DFT results

We ran PBEsol ΔSCF on r²SCAN geometries on the Si$_{\mathrm{N}}$–Si$_{\mathrm{N}}$ complex in beta-Si$_3$N$_4$ (charge -2, on the N site with 3 Si at 1.73 to 1.74 Å, atom: Si with 3 Si at 2.15 to 2.20 Å, part of the defect) (remark: such values missed their lab check; the frozen core may make Si's shifts 10 to 20% too large) and found that its Si 2p core-level binding energy shift from the defect-free crystal is -5.22 eV.

When a Si atom (bonded to 2 O at 1.64 to 1.67 Å, 1 N at 1.79 Å and 1 Ga at 2.48 Å; 1.4 Å from the defect's centre; 1.1 Å into the amorphous SiO2 from the interface at the N face (000-1) of GaN) at an O vacancy (charge 0; 1.7 Å into the amorphous SiO2 from the interface at the N face (000-1) of GaN) in a stack of SiO$_2$/GaN (polar faces) is calculated with HSE06 ΔSCF (remark: atoms' shifts narrowly missed their lab check; one small model of the interface; the frozen core made Si's shifts 12% too large in test molecules), the Si 2p binding energy shift with respect to the same atom without the defect is -0.24 eV.

We ran HSE06 ΔSCF on a Si atom (bonded to 4 O at 1.59 to 1.65 Å; 3.3 Å from the defect's centre; 2.0 Å into the amorphous SiO2 from the interface) at a Si dangling bond (backed by three C) (charge 0; spin moment 1 μB; 0.4 Å into the 4H-SiC from the interface) in a stack of SiO$_2$/4H-SiC(1-100) stack (remark: atoms' shifts narrowly missed their lab check; one small model of the interface; the mean of any spin-split line; the frozen core made Si's shifts 12% too large in test molecules) and found that its Si 2p binding energy shift with respect to the same atom without the defect is -0.02 eV.

We ran PBEsol ΔSCF on HSE06 geometries on a Si atom (bonded to 2 O at 1.59 to 1.60 Å and 2 N at 1.65 to 1.83 Å; 2.8 Å from the defect's centre; 3.9 Å into the amorphous Si2N2O from the interface) at an O vacancy (charge +2; 2.8 Å into the amorphous Si2N2O from the interface) in a stack of Si$_2$N$_2$O/Si(001) interface (remark: atoms' shifts narrowly missed their lab check; one small model of the interface; the frozen core made Si's shifts 12% too large in test molecules; includes this model's interface dipole) and found that its Si 2p CLS vs. the average BE inside defect-free Si is 3.90 eV, its initial-state contribution to the Si 2p core-level shift relative to the mean line position inside the defect-free Si is 2.15 eV and its Si 2p XPS shift, screening part (ref. average peak position inside defect-free silicon) is 1.75 eV.